Computed values

formula; symmetry; functional; mean Bader basin volume (Mg) [Å³]; mean Bader basin volume (Pd) [Å³]; mean Bader basin volume (Bi) [Å³]
Mg4PdBi; C2/c, #15; r²SCAN; 9.6; 42.0; 57.3